* CoYLaN3 (No. 44): DFT-r2SCAN formation energy per atom -1.12 eV/atom
* BaPdAs2 (Cmcm): DFT-r2SCAN formation energy per atom -0.93 eV/atom
* Tl3Ho4 (No. 220): DFT-PBE formation energy per atom -0.24 eV/atom
* FeC2N4H2 (No. 58): DFT-r2SCAN formation energy per atom 0.03 eV/atom
* Co5F14 (No. 2): r²SCAN+U formation energy per atom -2.11 eV/atom
* Rb3TlF6 (Fm-3m): r²SCAN0 formation energy per atom -2.63 eV/atom
* Hg2IrCa5 (No. 69): DFT-r2SCAN formation energy per atom -0.46 eV/atom
* Cr5Mn2O12 (No. 9): r²SCAN+U formation energy per atom -2.08 eV/atom